DFT results

| Compound | Case | Theory | Remark | Result |
|---|---|---|---|---|
| initially clean a-InGaZnO4 after O → 2 Cl exchange at 7.7 O sites per nm² | periodic surface cell, 1.16 nm² in area | r2SCAN+rVV10 | a rebuilt layer, which a real surface needn't reach; one patch of a glass that a learned potential made | E_vac(modified) − E_vac(unmodified), each relative to the potential deep in the slab 1.46 eV |
| Ru(0001) with 1.0 O/nm² on the terrace | etch step *RuO + *O → RuO2(g) (the Ru is an adatom, and takes O from the terrace), periodic surface cell, 1.01 nm² in area | RPBE//r2SCAN+rVV10 | not checked against measurements; a higher saddle may lie on the way; a structure isn't fully relaxed; its electronic state is in doubt; the open-shell product is less sure; the saddle may be that of another motion | overall barrier height with desorption, max(E_j − E_i) for state j after state i 3.74 eV |
| OH-terminated α-cristobalite SiO2(101) with 4.9 single Si-OH groups per nm² | loss peak (mostly the O-H stretch of weakly hydrogen-bonded OH bonded to Si) in the infrared difference spectrum (after less before, reacting groups only, field normal to the surface, 20 cm-1 line width) of the step O-H* + Si(nPr)Cl3 → O-SiCl3* + C3H8, computational cell 1.6 nm² in area | r2SCAN+rVV10 | such values missed their lab check in r2SCAN+rVV10; the product may have lower forms | wave number (harmonic) 3697 cm⁻¹ |
| a free-standing (010) film of 6 cation layers cut from non-polar orthorhombic (Pbcn) HfO2 | indexed on a 4.9 × 5.7 × 5.2 Å cell, bare | r2SCAN+rVV10 | not checked against measurements | average bond length d_avg of surface O coordinated to 2 metal atoms 2.01 Å; average q_Bader of surface O bound to 2 cations -1.28 e; average bond length d_avg of surface O coordinated to 3 metal atoms 2.07 Å; average q_Bader of surface O bound to 3 cations -1.31 e |
| tBuNH2 adsorbed on bare Si(100), with buckled dimers (p(2×2)) | coverage 0.85 per nm², intact | ωB97M-V//r2SCAN+rVV10 | the same calculation in r2SCAN+rVV10 missed its lab check | E_slab+ads − E_slab − E_ads,free -2.03 eV |
| the reaction MoO2Br2* → MoO2Br* + Br* on Mo(110) precovered with 10.7 NH per nm² | 1.12 nm² cell | rev-vdW-DF2 | the barrier may be far too high, as the path may not begin at the reactant's lowest pose; the saddle has no imaginary mode on a rigid slab; the layer rearranges into a higher form than its reference, and a lower one may exist | stretched Mo-Br bond length in the TS geometry (bond breaking) 3.35 Å; Bader charge on the adsorbate in the transition state (net) -1.56 e; ΔE_ZPE‡ for the forward reaction -0.02 eV |